According to r2SCAN+rVV10, an isolated Ti atom on a single MoSe2 layer (remark: this method missed its lab check on barriers; the program warned about an electronic state) has a hopping diffusion barrier in the easiest direction of 0.411 eV.
At the RPBE level, W/Pd(2 ML)/Mo(110) (single adatom, pseudomorphic film) (remark: not checked against measurements; the adatom is metastable, as it's lower once it enters or rearranges the surface; it may sink or react before it hops; the adatom is partly embedded, or the surface buckles under it; the added element's arrangement is assumed) shows a hopping diffusion barrier in the easiest direction of 0.556 eV.
According to r2SCAN+rVV10, Pd_1 on W(100) (remark: this method missed its lab check on barriers; the slab's magnetism may be an artefact) has a hopping diffusion barrier in the easiest direction of 0.713 eV and a hopping diffusion barrier in the second easiest direction of 0.830 eV.
According to DFT-PBEsol, a single Ta adatom on Ru(0001) under 3% of biaxial tension (remark: not checked against measurements) has a hopping diffusion barrier in the easiest direction of 0.497 eV.
At the RPBE level, a single Hf adatom on bare θ-TaN(0001), ending in Ta (remark: the same calculation in r2SCAN+rVV10 missed its lab check on barriers) shows a hopping diffusion barrier in the easiest direction of 0.225 eV.
According to r2SCAN+rVV10, Pb_1 on Pt(100) (remark: this method missed its lab check on barriers) has a hopping diffusion barrier in the easiest direction of 0.635 eV and a barrier for exchange with a surface atom of 0.960 eV.
According to RPBE, a single Hf adatom on bare CoSi2(111), ending in a Si-Co-Si trilayer (remark: the same calculation in r2SCAN+rVV10 missed its lab check on barriers) has a hopping diffusion barrier in the easiest direction of 1.585 eV.
At the r2SCAN+rVV10 level, an isolated V atom on a single WSe2 layer (remark: this method missed its lab check on barriers) shows a hopping diffusion barrier in the easiest direction of 0.443 eV.